tetragonal Ba$_2$Ir$_2$SnSi in P4mm, point defect V$_{Ba}$[0] (next to 4 Ir and 4 Sn), 24-atom cell
functional: PBEsol
mean outward relaxation of the nearest neighbours around the defect: -0.048 Å
largest host-atom relaxation distance: 0.178 Å

orthorhombic PtPdAl in Pnma
functional: r²SCAN
a: 5.408 Å
b: 4.071 Å
unit-cell parameter c: 7.877 Å

triclinic Ba$_5$SrZn$_6$Ga$_2$ in P1, middle pair
functional: r²SCAN+SOC
D(E) averaged from about 0.4 eV below to about 0.4 eV above E$_F$: 0.773 states/eV per atom

trigonal Ti$_6$NO in P-31c
functional: MVS
D(E) averaged from about 0.4 eV below to about 0.4 eV above E$_F$: 0.525 states/eV per atom

orthorhombic La$_2$GeS$_5$ in Pbam
functional: optB88-vdW
remark: doubtful: it includes the strain energy of another functional's geometry
E$_f$: -1.69 eV per atom

Mg2PdAu8 in C2/m, (001) surface, 18.6 Å film
functional: r²SCAN
surface energy per unit area: 1.13 J/m²

Ge3Si3C2 in Pmm2, neutral Si vacancy (site 1 of 3), 32-atom cell, from the pure elements
functional: TM
remark: doubtful: it includes the strain energy of another functional's geometry
energy of formation: 0.30 eV

cubic Am$_4$AsP$_3$ in Pm-3m
functional: PBEsol
net magnetization: 3.00 μB/atom

SrZn2Al6 in P4/mmm
functional: r²SCAN
a: 4.101 Å
unit-cell parameter c: 9.864 Å

cubic Rh$_6$Al$_2$B(111) in Fm-3m, 4.5 Å film
functional: PBEsol
surface energy per unit area: 2.32 J/m²

tetragonal Hg$_2$STe(110) in I-42d, 4.4 Å film
functional: r²SCAN+SOC
ionization potential: 5.43 eV

orthorhombic Co$_2$Pd$_2$Ni$_3$ in Imm2
functional: r²SCAN
V/N: 12.0 Å³/atom